Computed values

formula & symmetry & theory & remark & result \\
\hline
Ta3Cr & Pm-3n & r2SCAN meta-GGA & - & density 14.43 g/cm3; nearest-neighbor distance averaged over all atoms 2.653 Å; lattice parameter along the a axis 5.154 Å; mean Ta-site bond distance (CN = 14) 2.995 Å \\
HfTi2Pt9 & P-3m1 & r2SCAN meta-GGA & - & density 18.21 g/cm3; nearest-neighbor distance averaged over all atoms 2.773 Å; lattice parameter along the a axis 5.590 Å; lattice constant c 6.839 Å; average distance from Ti to its 12 nearest neighbors 2.787 Å; average distance from Hf to its 12 nearest neighbors 2.808 Å \\
AuCuInGaTe3Se & P1 & DFT (PBEsol) & - & density 6.703 g/cm3; nearest-neighbor distance averaged over all atoms 2.518 Å; lattice parameter along the a axis 6.096 Å; lattice constant b 6.106 Å; lattice constant c 7.394 Å; average distance from Te to its 4 nearest neighbors 2.674 Å \\
BaSrCdB2O6 & Cm & HSE06 hybrid DFT & - & density 5.238 g/cm3; nearest-neighbor distance averaged over all atoms 1.688 Å; lattice parameter along the a axis 9.529 Å; lattice constant b 5.282 Å; lattice constant c 6.520 Å; conventional unit cell angle β 118.5 ° \\
Bi2InTe2Se2Cl & Cm & DFT (PBEsol) & - & density 7.165 g/cm3; nearest-neighbor distance averaged over all atoms 2.853 Å; lattice parameter along the a axis 13.33 Å; lattice constant b 4.164 Å; lattice constant c 9.349 Å; conventional unit cell angle β 118.8 ° \\
Y3AlN & Pm-3m & DFT (PBEsol) & - & density 4.850 g/cm3; nearest-neighbor distance averaged over all atoms 2.557 Å; lattice parameter along the a axis 4.723 Å; average distance from Y to its 2 nearest neighbors 2.361 Å \\
KVI3 & P63/mmc & HSE06 hybrid DFT & not the ground state & density 3.984 g/cm3; nearest-neighbor distance averaged over all atoms 3.093 Å; lattice parameter along the a axis 8.065 Å; lattice constant c 6.967 Å; mean K-site bond distance (CN = 12) 4.129 Å \\
Cd2In2O5 & R3m & HSE06 hybrid DFT & - & density 6.739 g/cm3; nearest-neighbor distance averaged over all atoms 2.155 Å; lattice parameter along the a axis 3.536 Å; lattice constant c 36.49 Å; mean Cd-site bond distance (CN = 4) 2.181 Å \\
ScIn2AlN4 & Pmm2 & HSE06 hybrid DFT & - & density 6.628 g/cm3; nearest-neighbor distance averaged over all atoms 2.167 Å; lattice parameter along the a axis 3.146 Å; lattice constant b 4.501 Å; lattice constant c 6.327 Å; mean Al-site bond distance (CN = 6) 2.156 Å \\
CsRbLi2Se2 & P4mm & DFT (PBEsol) & - & density 3.988 g/cm3; nearest-neighbor distance averaged over all atoms 2.923 Å; lattice parameter along the a axis 4.593 Å; lattice constant c 7.701 Å; mean Rb-site bond distance (CN = 9) 3.474 Å \\
Sr2ScIn3O8 & Cm & r2SCAN meta-GGA & - & density 6.217 g/cm3; nearest-neighbor distance averaged over all atoms 2.177 Å; lattice parameter along the a axis 10.64 Å; lattice constant b 3.255 Å; lattice constant c 10.68 Å; conventional unit cell angle β 90.09 ° \\
Ti2InP & P63/mmc & r2SCAN meta-GGA & - & density 5.536 g/cm3; nearest-neighbor distance averaged over all atoms 2.537 Å; lattice parameter along the a axis 3.411 Å; lattice constant c 14.38 Å; mean P-site bond distance (CN = 6) 2.388 Å \\